According to r2SCAN+rVV10, hexagonal Tc(10$\bar{1}$0) on top of fcc Au(110) has a work of separation W$_{sep}$ of 3.26 J m⁻², a minimum interfacial distance of 2.61 Å and a junction contact potential of -0.341 eV.